1. reaction Ru(tmm)(CO)3(g) + 4 H2O(g) → Ru(s) + 7 CO(g) + 7 H2(g), tmm: trimethylenemethane: optB88-vdW//rev-vdW-DF2 (remark: this method missed its lab check, putting depositions too far uphill) reaction energy without zero-point or thermal corrections 8.48 eV, thermodynamic driving force as ΔG of reaction at 200 °C, each gas at 1 bar 1.09 eV, thermodynamic driving force as ΔG of reaction at 300 °C, each gas at 1 bar -0.12 eV, thermodynamic driving force as ΔG of reaction at 400 °C, each gas at 1 bar -1.33 eV
2. reaction Cu(hfac)(cod)(g) + Al(CH3CH(CH2)CH3)3(g) → CuAl(s) + cod(g) + 1/3 CH3C(CH2)CH3(g) + 14/3 CH2CCH2(g) + 5/3 CO(g) + 1/3 H2O(g) + 6 HF(g), cod: 1,5-cyclooctadiene, hfac: hexafluoroacetylacetonate: rev-vdW-DF2 (remark: this method missed its lab check, putting depositions too far uphill) reaction energy without zero-point or thermal corrections 9.63 eV, thermodynamic driving force as ΔG of reaction at 200 °C, each gas at 1 bar -0.43 eV, thermodynamic driving force as ΔG of reaction at 300 °C, each gas at 1 bar -2.31 eV, thermodynamic driving force as ΔG of reaction at 400 °C, each gas at 1 bar -4.19 eV